Computed values

Crystal  Symmetry  System  Functional  Remark  Result
GeSi3O8  No. 154  600 K  r2SCAN meta-GGA  -  wavenumber below which vibrational modes carry 50% of the heat current 56 cm^-1; wavenumber below which vibrational modes carry 90% of the heat current 190 cm^-1
GaLiS2  No. 33  mobile holes (h⁺)  HSE06 + SOC  -  Seebeck coefficient at 900 K and a carrier concentration of 1e+18 cm⁻³ 722 μV K⁻¹; Seebeck coefficient at 900 K and a carrier concentration of 1e+19 cm⁻³ 524 μV K⁻¹; Seebeck coefficient at 900 K and a carrier concentration of 1e+20 cm⁻³ 330 μV K⁻¹; Seebeck coefficient at 900 K and a carrier concentration of 1e+21 cm⁻³ 155 μV K⁻¹
K2HAsO4·6H2O  No. 9  -  HSE06 hybrid DFT  -  optical dielectric constant 2.13; RI 1.46; refractive index anisotropy (Δn) 0.015; R (below Eg) 0.035; electronic polarizability αe 17.6 Å³ per formula unit
ZnCdSe2  No. 8  300 K  r2SCAN+rVV10  -  wavenumber below which vibrational modes carry 50% of the heat current 30 cm^-1; wavenumber below which vibrational modes carry 90% of the heat current 85 cm^-1
B1 MgO  -  mobile holes (h⁺)  HSE06 + SOC  -  peak τ-scaled power factor σS²/τ at 300 K 20 ×10¹⁰ W/(m K² s); peak τ-scaled power factor σS²/τ at 600 K 52 ×10¹⁰ W/(m K² s); peak τ-scaled power factor σS²/τ at 900 K 81 ×10¹⁰ W/(m K² s)
Ti2AlC  R3m  -  r2SCAN meta-GGA  -  ωp (E ∥ a) 4.3 eV; plasma frequency ωp along c 1.4 eV
Na4B2O5  C2/c  -  r2SCAN meta-GGA  -  average vibrational frequency of the sodium atoms 203 cm^-1; average vibrational frequency of the boron atoms 896 cm^-1; average vibrational frequency of the oxygen atoms 468 cm^-1
Bi2SrBa2  No. 164  300 K  r2SCAN+rVV10  -  a-axis lattice thermal conductivity 0.84 W/(m K); b-direction phonon thermal conductivity kph 0.84 W/(m K); c-axis lattice thermal conductivity 1.1 W/(m K)
C4H4O4N2  No. 14  -  r2SCAN+rVV10  -  highest lattice vibrational frequency 3229 cm^-1; mean phonon frequency 969 cm^-1; first-moment Debye temperature 1859 K; maximum phonon gap width Δω_max 1492 cm^-1; vibrational energy at 0 K 180.2 meV/atom; constant-volume specific heat (Cv, 298 K) 1.06 J g⁻¹ K⁻¹
SrYO4B  No. 62  -  r2SCAN meta-GGA  -  mean onsite force constant of the strontium atoms 138 N/m; mean onsite force constant of the yttrium atoms 244 N/m; mean onsite force constant of the boron atoms 595 N/m; mean onsite force constant of the oxygen atoms 262 N/m
Sr3Ca3TiS8  R-3m  at 300 K  r2SCAN+rVV10  -  lattice component of thermal conductivity (κl) 3.9 W/(m K); lattice thermal conductivity κ_pure of isotopically pure material 3.9 W/(m K); κph with boundary scattering for 100 nm grains 2.4 W/(m K); lattice contribution to the thermal diffusivity 2.6 mm²/s; volumetric heat capacity at constant volume 1.51 MJ/(m³ K); heat-capacity-weighted anharmonic linewidth (% of frequency) 1.6
RhBiLa2O6  No. 14  -  r2SCAN meta-GGA  has imaginary modes; without LO-TO splitting  highest phonon wavenumber at q = 0 (without LO–TO splitting) 565 cm^-1
Ta2CoBa3O9  No. 164  600 K  r2SCAN+U  -  median mean free path of heat-carrying phonons 9.2 nm; v_median of heat-carrying phonons 2.6 km/s; thermal-conductivity-weighted median phonon lifetime 3.6 ps
SnIn2Te4  No. 82  -  r2SCAN+rVV10 and r2SCAN  -  Fröhlich coupling constant α for electrons 0.662; electron-polaron binding energy Eb 9.4 meV; polaron effective mass m*p (electron) 0.33 m0; hole Fröhlich coupling constant 0.853; stabilisation energy of the hole polaron 12 meV; m_pol (holes) 0.47 m0
SrAs  P-62m  -  r2SCAN+rVV10  -  mean onsite force constant of the strontium atoms 78 N/m; mean onsite force constant of the arsenic atoms 92 N/m
As2Te5  No. 12  -  r2SCAN+rVV10  -  mean onsite force constant of the arsenic atoms 97 N/m; mean onsite force constant of the tellurium atoms 76 N/m